Computed values

Calculations on orthorhombic NbRu4Co3 (space group Cmm2, #35) (under 1.5 GPa pressure) with CHGNet 0.3.0 (machine-learned potential) yield a volume of 13.1 Å³ per atom.
With PBEsol, we obtain for orthorhombic Ag2In4BiSbTe4 (space group C222, #21) a volume of 34.1 Å³ per atom.
Calculations on tetragonal LuTi2Ir2 (space group I4/mmm, #139) with HSE12 yield a volume of 18.8 Å³ per atom.
Calculations on orthorhombic GaSF (space group Amm2, #38) with rev-vdW-DF2 yield a volume of 19.1 Å³ per atom.